{"formula": "RbBrF2", "sg": "P63/mmc", "xc": "LDA", "remark": "without LO-TO splitting", "highest optical phonon frequency at Γ [1/cm]": 528}
{"formula": "L12 titanium trialuminide", "sg": "Pm-3m", "xc": "HISS+SOC", "remark": "without LO-TO splitting", "highest optical phonon frequency at Γ [1/cm]": 364}